First-principles data

## Ru(10-11) slab with a single In-for-Ru substitution at 2.3 Å depth
rev-vdW-DF2 results
Δz of In from the topmost clean-surface atoms (positive outward): -2.29 Å
In offset from the lattice site: 0.01 Å
shortest d(In–Ru): 2.72 Å
atoms-in-molecules (AIM) charge of indium: 0.58 e
maximal displacement magnitude among host atoms: 0.18 Å